DFT results

## Hf3BN2 (Immm), (010) surface
the study of adsorption in HSE06+D4 (starting from r2SCAN's structures) results
hydrogen adsorption energy E_ads at the HSE06-D4 level: -0.61 eV
nitrogen adsorption energy E_ads at the HSE06-D4 level: -1.21 eV
difference in adsorption energies ΔE_ads(H) − ΔE_ads(N) from D4-corrected HSE06: 0.60 eV

## orthorhombic ErRhP(101) surface (#62)
the study of adsorption in HSE06+D4 (starting from r2SCAN's structures) results
hydrogen adsorption energy E_ads at the HSE06-D4 level: -0.78 eV
CO adsorption energy (HSE06+D4): -1.818 eV
hydrogen adsorption energy minus CO adsorption energy from HSE06 with the D4 dispersion correction: 1.03 eV

## tetragonal Ba3Sn2O7(001) surface (#139)
the study of adsorption in HSE06+D4 (starting from r2SCAN's structures) results
remark: at this coverage
hydrogen adsorption energy E_ads at the HSE06-D4 level: 0.815 eV

## CaAl4O7 (C2/c), (100) surface
the study of adsorption in HSE06+D4 (starting from r2SCAN's structures) results
hydrogen adsorption energy E_ads at the HSE06-D4 level: 2.228 eV

## monoclinic La2C2Se(101) surface (#15)
the study of adsorption in HSE06+D4 (starting from r2SCAN's structures) results
hydrogen adsorption energy E_ads at the HSE06-D4 level: -0.22 eV

## trigonal Zr3Te2S4(0001) surface (#164), slab: large
the study of adsorption in HSE06+D4 (starting from r2SCAN+rVV10's structures) results
hydrogen adsorption energy E_ads at the HSE06-D4 level: 0.95 eV

## tetragonal Nb2Te(001) surface (#129)
the study of adsorption in HSE06+D4 (starting from r2SCAN's structures) results
hydrogen adsorption energy E_ads at the HSE06-D4 level: 0.08 eV
nitrogen adsorption energy E_ads at the HSE06-D4 level: 1.02 eV
difference in adsorption energies ΔE_ads(H) − ΔE_ads(N) from D4-corrected HSE06: -0.94 eV

## orthorhombic MgNiIr(101) surface (#74)
the study of adsorption in HSE06+D4 (starting from r2SCAN's structures) results
hydrogen adsorption energy E_ads at the HSE06-D4 level: -0.61 eV

## orthorhombic TaCoB2(210) surface (#62)
the study of adsorption in HSE06+D4 (starting from r2SCAN's structures) results
hydrogen adsorption energy E_ads at the HSE06-D4 level: -0.93 eV
nitrogen adsorption energy E_ads at the HSE06-D4 level: -1.42 eV
difference in adsorption energies ΔE_ads(H) − ΔE_ads(N) from D4-corrected HSE06: 0.50 eV

## ScHfSb (I4/mmm), (001) surface
the study of adsorption in HSE06+D4 (starting from r2SCAN's structures) results
hydrogen adsorption energy E_ads at the HSE06-D4 level: -0.164 eV

## rhombohedral PtAg6(11-20) surface (#166)
the study of adsorption in HSE06+D4 (starting from r2SCAN's structures) results
hydrogen adsorption energy E_ads at the HSE06-D4 level: -0.53 eV
CO adsorption energy (HSE06+D4): -1.81 eV
hydrogen adsorption energy minus CO adsorption energy from HSE06 with the D4 dispersion correction: 1.28 eV

## Ta8Rh (I4/mmm), (110) surface
the study of adsorption in HSE06+D4 (starting from r2SCAN's structures) results
remark: on one of two sides that nearly tie
hydrogen adsorption energy E_ads at the HSE06-D4 level: -1.20 eV

## tetragonal ordered Zr0.5Ti1.5As(001) surface (#107)
the study of adsorption in HSE06+D4 (starting from r2SCAN's structures) results
hydrogen adsorption energy E_ads at the HSE06-D4 level: -0.74 eV

## BaInAlTe4 (I222), (010) surface, slab: large
the study of adsorption in HSE06+D4 (starting from r2SCAN's structures) results
hydrogen adsorption energy E_ads at the HSE06-D4 level: 1.33 eV

## SrZn7O8 (P3m1), (10-10) surface
the study of adsorption in HSE06+D4 (starting from r2SCAN's structures) results
hydrogen adsorption energy E_ads at the HSE06-D4 level: 0.16 eV

## monoclinic Hf6N5(021) surface (#12)
the study of adsorption in HSE06+D4 (starting from r2SCAN's structures) results
hydrogen adsorption energy E_ads at the HSE06-D4 level: -1.44 eV

## tetragonal Lu2Au2Sn(201) surface (#127)
the study of adsorption in HSE06+D4 (starting from r2SCAN's structures) results
hydrogen adsorption energy E_ads at the HSE06-D4 level: -0.59 eV
nitrogen adsorption energy E_ads at the HSE06-D4 level: -0.75 eV
difference in adsorption energies ΔE_ads(H) − ΔE_ads(N) from D4-corrected HSE06: 0.16 eV

## Sr2IrSi (Pnma), (100) surface
the study of adsorption in HSE06+D4 (starting from r2SCAN's structures) results
hydrogen adsorption energy E_ads at the HSE06-D4 level: -0.79 eV
CO adsorption energy (HSE06+D4): -2.48 eV
hydrogen adsorption energy minus CO adsorption energy from HSE06 with the D4 dispersion correction: 1.69 eV

## ZnBeTe2 (I-42d), (102) surface, slab: large
the study of adsorption in HSE06+D4 (starting from r2SCAN's structures) results
hydrogen adsorption energy E_ads at the HSE06-D4 level: 1.66 eV

## YNi4In6 (P-6m2), (20-21) surface
the study of adsorption in HSE06+D4 (starting from r2SCAN's structures) results
remark: on one of two sides that nearly tie
hydrogen adsorption energy E_ads at the HSE06-D4 level: -0.61 eV
CO adsorption energy (HSE06+D4): -1.934 eV
hydrogen adsorption energy minus CO adsorption energy from HSE06 with the D4 dispersion correction: 1.32 eV

## orthorhombic TaNb4B6(010) surface (#65)
the study of adsorption in HSE06+D4 (starting from r2SCAN's structures) results
remark: on one of two sides that nearly tie
hydrogen adsorption energy E_ads at the HSE06-D4 level: -1.34 eV

## Sc3SiTe2 (P-3m1), (01-12) surface
the study of adsorption in HSE06+D4 (starting from r2SCAN's structures) results
hydrogen adsorption energy E_ads at the HSE06-D4 level: -0.16 eV

## NbO (Pm-3m), (100) surface
the study of adsorption in HSE06+D4 (starting from r2SCAN's structures) results
hydrogen adsorption energy E_ads at the HSE06-D4 level: -0.81 eV

## Ga2SiTe (I-42d), (110) surface
the study of adsorption in HSE06+D4 (starting from r2SCAN+rVV10's structures) results
hydrogen adsorption energy E_ads at the HSE06-D4 level: -0.22 eV

## orthorhombic ordered Sn0.5Ge0.5Se(010) surface (#26)
the study of adsorption in HSE06+D4 (starting from r2SCAN+rVV10's structures) results
hydrogen adsorption energy E_ads at the HSE06-D4 level: 0.97 eV

## monoclinic AgCuGeTe3(101) surface (#11)
the study of adsorption in HSE06+D4 (starting from r2SCAN+rVV10's structures) results
hydrogen adsorption energy E_ads at the HSE06-D4 level: 0.17 eV
CO adsorption energy (HSE06+D4): -0.25 eV
hydrogen adsorption energy minus CO adsorption energy from HSE06 with the D4 dispersion correction: 0.42 eV

## orthorhombic Ti3MoIr2(010) surface (#65)
the study of adsorption in HSE06+D4 (starting from r2SCAN's structures) results
hydrogen adsorption energy E_ads at the HSE06-D4 level: -1.14 eV

## monoclinic Zr4C3(100) surface (#12)
the study of adsorption in HSE06+D4 (starting from r2SCAN's structures) results
hydrogen adsorption energy E_ads at the HSE06-D4 level: -1.52 eV
chlorine adsorption energy E_ads at the HSE06-D4 level: -3.45 eV
difference in adsorption energies ΔE_ads(H) − ΔE_ads(Cl) from D4-corrected HSE06: 1.93 eV

## rock-salt SrO(100) surface (#225), slab: large
the study of adsorption in HSE06+D4 (starting from r2SCAN's structures) results
remark: at this coverage
hydrogen adsorption energy E_ads at the HSE06-D4 level: 0.614 eV

## orthorhombic AgCu2PS4(010) surface (#31)
the study of adsorption in HSE06+D4 (starting from r2SCAN's structures) results
remark: at this coverage
hydrogen adsorption energy E_ads at the HSE06-D4 level: 1.19 eV

## tetragonal Ti5GeSb2(101) surface (#140)
the study of adsorption in HSE06+D4 (starting from r2SCAN's structures) results
hydrogen adsorption energy E_ads at the HSE06-D4 level: -1.49 eV
nitrogen adsorption energy E_ads at the HSE06-D4 level: -3.66 eV
difference in adsorption energies ΔE_ads(H) − ΔE_ads(N) from D4-corrected HSE06: 2.17 eV

## orthorhombic Zr4GaN2(130) surface (#63)
the study of adsorption in HSE06+D4 (starting from r2SCAN's structures) results
hydrogen adsorption energy E_ads at the HSE06-D4 level: -1.63 eV